Computed values

DD-PBE0 on HSE06 geometries run on bixbyite In2O3, substitutional manganese on the indium site (Mn(In)), charge +1, spin 3/2, on the In site with 6 O at a mean 2.18 Å, about S6 symmetry, nucleus: Mn with 6 O at 1.96 Å, part of the defect and with the most spin (remark: transition-metal guests' couplings missed their lab check; the orbital term is left out, and may be large) finished: isotropic hyperfine constant a of ⁵⁵Mn = -122 MHz, ⁵⁵Mn dipolar HFC constant (A∥ − A_iso)/2 = 6.69 MHz
r2SCAN-D4//ωB97X-D3(BJ) run on the gas-phase dissociative ionization e⁻ + AlMe2(Me-amd) → AlMe(Me-amd) + CH3⁺ + 2 e⁻, Me-amd: N,N'-dimethylacetamidinato (remark: not checked against measurements) finished: thermochemical reaction threshold ΔE(0 K) = 13.50 eV
DD-PBE0 on HSE06 geometries run on theta-Al2O3, aluminum–oxygen divacancy (Va(Al)–Va(O)), charge 0, spin 1/2, on the Al site with 4 O at a mean 1.77 Å and the O site with 3 Al at a mean 1.83 Å, about Cs symmetry, nucleus: Al with 6 O at 1.88 to 1.96 Å, part of the defect, 3.6 Å from the atom with the most spin finished: aluminum-27 nuclear quadrupole coupling eQV_zz/h = 6.49 MHz, spin density integrated over the atom's Voronoi cell = 0.000 electrons
harmonic transition-state theory on RPBE//rev-vdW-DF2 run on H loss from CH3OH* to give CH2OH* and H* on the Si-terminated (10-11) facet of hexagonal-phase MoSi2 (remark: the surface itself rearranges) finished: log10(k_rev/s⁻¹) at 300 °C, per site at unit coverages = -0.2
transition-state theory on CCSD(T)//PBE0-D3(BJ) run on gas-phase reaction Ir(Me-amd)(chd) + NH3 → Ir(NH2)(chd) + HMe-amd, Me-amd: N,N'-dimethylacetamidinato, chd: 1,3-cyclohexadiene (remark: not checked against measurements; the saddle lies below the separated products; the reactants first form a complex; the barrier from the reactants' complex may be much higher) finished: lg(k′/s⁻¹) at 200 °C and 100 Pa coreactant partial pressure, pseudo-first-order = -1.3, lg(k′/s⁻¹) at 300 °C and 100 Pa coreactant partial pressure, pseudo-first-order = 0.5, lg(k′/s⁻¹) at 400 °C and 100 Pa coreactant partial pressure, pseudo-first-order = 1.8
B3LYP-D4/C-PCM run on the sixth transition state in the aqueous cleavage of the Si-N bond of SiF3-NHSiH3 (a cluster model of silicon nitride) by NH2OH (by its O), 3 further explicit waters, etchant at 1 mol/L, associative path; at this point: Si-N breaks finished: length of the Si–N bond to the leaving group = 3.357 angstrom, absolute value of the imaginary frequency = 46 cm-1
r2SCAN ΔSCF on r2SCAN+rVV10 geometries run on surface-hydroxylated m-HfO2(-111) (2.3 OH_t and 2.3 OH_br per nm²), surface O atom (bonded to 2 Hf, and to Hf of the adsorbate; 0.6 Å below the adsorbate-free surface's top heavy atom) beside the adsorbed product of the step O-H* + O-Hf(OH)3* → (O)2Hf(OH)2* + H2O (earlier: HfCl4 binds at O-H and loses Cl as HCl, then H2O replaces the grafted group's Cl with OH, releasing HCl (three times)), adsorbed at a surface density of 0.76 × 10¹⁴ per cm² (remark: its lab check passed, but had no case like this; the product may have lower forms) finished: EB(O 1s) (adsorbate-free surface E_vac = 0, calibrated to one experimental line) = 535.57 eV, O 1s BE shift from the substrate signal = 0.36 eV, initial-state component of the O 1s binding energy shift with respect to the substrate line = 0.08 eV, relaxation contribution to the O 1s chemical shift with respect to the substrate peak = 0.28 eV
LDA + Kubo-Greenwood on PBEsol geometries run on RhAl (space group #221), rhodium atoms randomly occupying aluminum lattice sites, 6% of Al sites, equivalent to 2.8 per 100 total lattice sites, no thermal vibrations, isotropic average (remark: not checked against measurements) finished: residual (zero-temperature) resistivity = 117 uOhm cm, ρ_res/c (c = defect concentration) = 41 μΩ cm per % of sites
DFT-PBEsol run on zinc-blende BP (space group F-43m), Al on B's site, neutral finished: diagonal element of the isotropic on-site force-constant matrix of Al = 19.5 eV/Å²
DD-r2SCAN run on GaN, vacancy–hydrogen complex (Va(Ga)–H(i)), spin magnetic moments of 2 and 1 μB in charge states 0 and -1, respectively (remark: the spin is unsure; such values missed their lab check) finished: lattice relaxation energy in charge state 0, starting from the relaxed structure of charge state -1 = 0.57 eV, Huang–Rhys S of the final charge state 0 after a vertical transition at the geometry of charge state -1 = 14, effective vibrational quantum ħΩ at charge 0 along the generalized coordinate Q between charge states 0 and -1 = 35 meV, lattice relaxation energy in charge state -1, starting from the relaxed structure of charge state 0 = 0.65 eV, Huang–Rhys S of the final charge state -1 after a vertical transition at the geometry of charge state 0 = 15, effective vibrational quantum ħΩ at charge -1 along the generalized coordinate Q between charge states 0 and -1 = 37 meV
HSE06 (relaxed in HSE06) run on low-density a-InGaZnO4 (5.53 g/cm³) with interstitial O, Fermi energy at the conduction band edge, ½O2 reference, site relaxing to an O–O peroxide dimer in the 0 charge state, with Ga at 1.87 Å and Zn at 1.95 Å on one end, two Zn at 1.96 and 2.19 Å on the other (remark: a learned potential made the glass; not checked against measurements, and a related check on crystals missed; one site in one model; the glass itself moved as HSE06 relaxed it) finished: defect formation energy E^f[X^q] for q = -1 = -0.10 eV, defect formation energy E^f[X^q] for q = -2 = -1.03 eV
r2SCAN-D4/SMD//B3LYP-D4 run on Si–Si bond rupture in aqueous medium with OH⁻ as the etching species (silicon represented by the cluster SiH2(OH)–Si(OH)3), extra explicit waters: 3, etchant: 1 M, mechanism: associative (remark: this method missed its lab check; the change with temperature is unreliable) finished: log10 of the per-bond transition state theory rate in s⁻¹ at 80 °C in 1 M etchant = 2.8
DFT-r2SCAN run on F at the Rh(111)/α-quartz SiO2(0001) coincidence interface with O-terminated SiO2, solute at the most stable interstitial site, one per 0.81 nm², 13:4 coincidence cell, 13.9° rotation, SiO2 strained by -1.5% and -1.5% (remark: not checked against measurements; an idealized interface, with no sites tried inside the SiO2; a lower, rearranged form isn't counted) finished: segregation energy ΔE_seg from a bulk Rh substitutional site (negative if bound) = -2.91 eV
ωB97X-D3(BJ) run on saddle point for the gas-phase MoOCl4 + HCl → Mo(OH)Cl5 addition, reaction path with spin multiplicity 1 finished: absolute value of the imaginary frequency = 1214 cm-1, total Hirshfeld charge of the reactant 1 fragment = 0.04 e
PBEsol on rescaled r2SCAN geometries run on CoSi2 (space group #225), freestanding 1.53 nm thick membrane with (111) surface orientation, made, 15-atomic-layer slab, both surfaces Si-terminated, unrelaxed spacing of 0.77 Å to the subsurface Co layer, T = 300 K, transport along [10-1] (remark: not checked against measurements) finished: ballistic-limit G/W (chemical potential shift Δμ = -0.2 eV) = 16.9 G₀/nm, ballistic-limit G/W (chemical potential shift Δμ = -0.1 eV) = 16.0 G₀/nm, ballistic-limit G/W (chemical potential shift Δμ = +0.1 eV) = 14.8 G₀/nm, ballistic-limit G/W (chemical potential shift Δμ = +0.2 eV) = 12.9 G₀/nm
rev-vdW-DF2 on r2SCAN+rVV10 geometries run on Si4O5N2 in non-crystalline form, reaction Si-O + HF → Si-F + H-O of one molecule with one Si-O bond, at the bond with the most stable TS found (remark: barely checked against measurements; a learned potential made the glass; probably about 0.2 eV too low, to judge by coupled cluster on molecules) finished: activation energy Ea from the lowest-energy pre-reaction state at the bond = 0.59 eV